formula & symmetry & system & theory & remark & highest-frequency Γ mode without LO–TO splitting [cm-1] \\
\hline
Cs2AlH5 & P4/mmm & - & PET-OMAD-S (machine-learned potential) & without LO-TO splitting & 1469 \\
TiIrRhPt & Pmmm & uniaxially strained by +3% along [100] & PET-OMAD-S (machine-learned potential) & without LO-TO splitting & 212 \\
AgSbS & C2/m & pressurized to 4.5 GPa & PET-MAD-S 1.6+D3(BJ) (machine-learned potential) & without LO-TO splitting & 292 \\
Bi2OS2 & P4/nmm & - & rVV10 & without LO-TO splitting & 446 \\
3R-Lu2CCl2 & - & - & rVV10 & without LO-TO splitting & 531 \\
InAl4Sb5 & Imm2 & - & r²SCAN & without LO-TO splitting & 321 \\
MgY2GeN4 & I-42m & - & r²SCAN & without LO-TO splitting & 670 \\
BaSbH & R3m & - & PBEsol & without LO-TO splitting & 1627 \\